Computed values

At the r²SCAN level, VRuGa (I4mm) shows a mean atomic volume of 13.5 A^3/atom. At the r²SCAN level, Ni6Sb (P4/mmm) shows a mean density of states in a window of roughly ±0.4 eV centred on EF of 0.985 states/eV per atom, a spin polarisation near the Fermi level of -58.51 % and a largest atomic spin magnetic moment of 0.897 μB. According to vdW-DF, palmierite-type K2PbMo2O8 (remark: doubtful) has an average electron effective mass of 1.43 m₀. According to LDA, a (11-20)-oriented ordered In0.5Al0.5As surface (P3m1, No. 156) (4.1 Å film) has a calculated VBM–CBM gap of 1.86 eV. According to N12, ZrNi5Al4 (P4/mmm, No. 123) has a calculated VBM–CBM gap of 0.00 eV. According to HSE06, Zr3Ir (Pm-3n) (remark: doubtful: it includes the strain energy of another functional's geometry) has a formation energy per atom of -0.47 eV atom⁻¹. At the rVV10 level, Be13AsTe12 (P-1) (middle pair) (remark: doubtful) shows an energy change ΔE on forming the pair from isolated defects of 0.021 eV. At the HSE06 level, O_{S} in Zn4SSe2Te (R3m, No. 160) (1 in 4) shows a calculated widest DOS gap near the Fermi level EF of 0.596 eV and a calculated energy gap between occupied and unoccupied states of 0.596 eV. According to vdW-DF2, a (0001)-oriented TaMo6 surface (R-3m, No. 166) (6.4 Å film) (remark: doubtful: it includes the strain energy of another functional's geometry) has a surface energy σ of 2.65 J/m². According to BEEF-vdW, a (11-20)-oriented MgLu2TiO6 surface (R-3, No. 148) (10.9 Å film) has a calculated VBM–CBM gap of 3.24 eV. At the PBEsol level, ScNbSi (P4/nmm, No. 129) shows a mean density of states in a window of roughly ±0.2 eV centred on EF of 0.959 states/eV per atom. According to r²SCAN, BaAs2Te2Se6 (P-1, No. 2) has a formation energy per atom of -0.43 eV atom⁻¹. According to PBEsol, Cu_{Ag} in ScAg2In (Fm-3m, No. 225) (1 in 16) has an energy of substitution of 0.15 eV. At the PBEsol level, a (100)-oriented BaNiGe surface (Pnma, No. 62) (11.7 Å film) shows a mean density of states in a window of roughly ±0.2 eV centred on EF of 0.763 states/eV per atom. According to PET-OMat-S (machine-learned potential), Au3InBiSb (Amm2, No. 38) has a formation energy per atom of -0.12 eV atom⁻¹. At the r2SCAN+rVV10 level, Zr7TaHg8 (C2/m, No. 12) (far pair) shows a mean density of states in a window of roughly ±0.4 eV centred on EF of 0.843 states/eV per atom. According to evGW0@r2SCAN, Pb6S2TeSe3 (C2, No. 5) has a calculated VBM–CBM gap of 0.71 eV. At the PBEsol+SOC level, V2MnBr6 (C2/m) (remark: not the ground state) shows a calculated VBM–CBM gap of 0.23 eV. According to rSCAN, neutral V_{S} (6-fold site) in a sheet of Sb2STe2 (40-atom cell, from the pure elements) (remark: doubtful: it includes the strain energy of another functional's geometry) has a defect formation enthalpy ΔHf of 1.30 eV. According to r2SCAN+SOC, neutral Bi_{Ag} in SrAg2BiF8 (P-1, No. 2) (36-atom cell, from the pure elements) (remark: doubtful: it includes the strain energy of another functional's geometry) has a defect formation enthalpy ΔHf of -4.53 eV. According to vdW-DF3-opt2, Y3In3Se2S4 (P1, No. 1) has a hole eff. mass (directional harmonic avg.) of 0.307 m₀ and a ΔE_mix vs. R3m YInSe2 and R3m YInS2 of 2.046 meV per atom. According to MACE-MPA-0 (machine-learned potential), Fe_{Pt} in Pt2Cu2Al (R-3m, No. 166) (1 in 14) has an energy of substitution of 0.10 eV. According to HISS, a sheet of MgSnGe2O6 (R3, No. 146) (1 layer) (remark: doubtful) has an ionization potential (IP) of 6.94 eV. According to MACE-MPA-0 (machine-learned potential), V5Te4 (I4/m) has a mean atomic volume of 20.8 A^3/atom.